HSE06+SOC gives holes in the valence band of Ba2ZnBi2 in Ibam, No. 72 a Seebeck coefficient α for a doping density of 1e+18/cm³ at 600 K of 27 μV/K, a Seebeck coefficient α for a doping density of 1e+19/cm³ at 600 K of 34 μV/K, a Seebeck coefficient α for a doping density of 1e+20/cm³ at 600 K of 76 μV/K and a Seebeck coefficient α for a doping density of 1e+21/cm³ at 600 K of 35 μV/K.